Computed values

Compound; Symmetry; Functional; ΔH_f [eV atom⁻¹]
Ti₆Fe₅Ir; Immm; r2SCAN meta-GGA; -0.4
ordered BaIn₀.₇₅Ga₀.₂₅; Pmm2; r2SCAN meta-GGA; -0.5
Cu₃Au₇Al₂; P1̄; r2SCAN meta-GGA; -0.1
La₃AlVSe₇; P6₃; r²SCAN+rVV10; -1.9